DFT results

| compound | symmetry | case | theory | remark | ballistic conductance normalised by that of the bare film for the same transport direction |
|---|---|---|---|---|---|
| Ir | Fm-3m | freestanding 1.11 nm (111) film, 5 atomic planes, ordered array of 7.8 N adatoms per nm² on the upper surface, at 300 K, current flow in the [10-1] direction | r2SCAN meta-GGA | not checked against measurements; the adsorbed layer is unstable against desorbing as molecules; for the clean film: its moments are unsure | 0.805 |
| TiSi2 | Fddd | free-standing 1.07 nm thick (001) film, with a the shortest axis and c the longest, 5 atomic layers, with 5.1 F atoms/nm² adsorbed in an ordered layer on the top face, 300 K, current along [100] | RPBE on rescaled r2SCAN geometries | not checked against measurements; for the clean film: functionals differ widely on its moments | 0.836 |
| NiAl | Pm-3m | freestanding 0.72 nm (100) film, conduction along [011] at 300 K, ordered array of 6.1 nitrogen adatoms per nm² on the upper face of 5 atomic layers ending in aluminum on both sides | r2SCAN meta-GGA | not checked against measurements; for the clean film: a slightly lower magnetic state may exist | 0.627 |
| Rh | Fm-3m | free-standing 0.76 nm thick (100) film, 4 atomic layers, with 6.9 Cl atoms/nm² adsorbed in an ordered layer on the top face, 300 K, current along [011] | PBEsol on rescaled r2SCAN geometries | not checked against measurements; for the clean film: functionals differ widely on its moments | 0.578 |
| NbAs | I41md | freestanding 0.69 nm (100) film, 4 atomic planes, ordered array of 2.4 H adatoms per nm² on the upper surface, at 300 K, current flow in the [010] direction | RPBE on rescaled r2SCAN geometries | not checked against measurements; a slightly lower magnetic state may exist; for the clean film: a slightly lower magnetic state may exist | 0.826 |
| MoP | P-6m2 | freestanding 0.8 nm (0001) film, conduction along [11-20] at 300 K, ordered array of 5.5 nitrogen adatoms per nm² on the upper face of 5 atomic layers ending in molybdenum on both sides | PBEsol on rescaled r2SCAN geometries | not checked against measurements; for the clean film: functionals differ widely on its moments | 0.413 |
| Al3Sc | Pm-3m | free-standing 0.71 nm thick (111) film, 3 atomic layers, with 3.5 Cl atoms/nm² adsorbed in an ordered layer on the top face, 300 K, current along [1-21] | r2SCAN meta-GGA | not checked against measurements; for the clean film: very sensitive to the Fermi level | 0.954 |
| MoSi2 | I4/mmm | freestanding 0.78 nm (001) film, 6 atomic layers, Si termination top and bottom, bulk-truncated d_12(Si–Mo) = 1.29 Å, ordered Cl adatoms (9.7 nm⁻²) on the top face only, 300 K, I ∥ [010] | RPBE on rescaled r2SCAN geometries | not checked against measurements; the adsorbed atoms are so close that they probably repel and overlap; for the clean film: very sensitive to the Fermi level | 1.75 |
| Mo | Im-3m | freestanding 0.63 nm (100) film, 4 atomic planes, ordered array of 10.1 F adatoms per nm² on the upper surface, at 300 K, current flow in the [011] direction | r2SCAN meta-GGA | not checked against measurements; for the clean film: magnetic here, unlike the bulk, perhaps spuriously; for the clean film: functionals differ widely on its moments | 0.692 |
| RuAl | Pm-3m | freestanding 1.9 nm (110) film, 9 atomic planes, ordered array of 7.9 H adatoms per nm² on the upper surface, at 300 K, current flow in the [1-10] direction | r2SCAN meta-GGA | not checked against measurements; a slightly lower magnetic state may exist; for the clean film: magnetic here, unlike the bulk, perhaps spuriously; for the clean film: functionals differ widely on its moments | 0.937 |
| NiSi2 | Fm-3m | freestanding 0.62 nm (111) film, 6 atomic layers, Si termination top and bottom, bulk-truncated d_12(Si–Ni) = 0.78 Å, ordered F adatoms (8 nm⁻²) on the top face only, 300 K, I ∥ [1-21] | RPBE on rescaled r2SCAN geometries | not checked against measurements; for the clean film: a slightly lower magnetic state may exist | 1.00 |
| TaN | P-6m2 | freestanding 0.72 nm (0001) film, conduction along [1-100] at 300 K, ordered array of 6.7 nitrogen adatoms per nm² on the upper face of 5 atomic layers ending in tantalum on both sides | RPBE on rescaled r2SCAN geometries | not checked against measurements; for the clean film: functionals differ widely on its moments | 0.795 |